First-principles data

formula & space group & theory & volume [Å^3/atom] \\
\hline
trigonal K$_{2}$LiIrBr$_{6}$ & P$\bar{3}$m1 & PBEsol & 29.0 \\
tetragonal MgBe$_{4}$SSe$_{4}$ & I$\bar{4}$m2 & r2SCAN & 18.2 \\